DFT results

compound  theory  remark  result
P212121 ZnO2H2 (010) covered by Fm-3m Al (111)  r²SCAN+rVV10  this method failed a lab check: work of separation  interface separation energy 1.25 J/m²
Ti3Mg on amorphous Al2O3  DFT-r2SCAN  a learned potential made the glass  electrode work function (WF) after interface cleavage 3.37 eV; work of separation with slabs frozen at the interface geometry 2.92 J/m²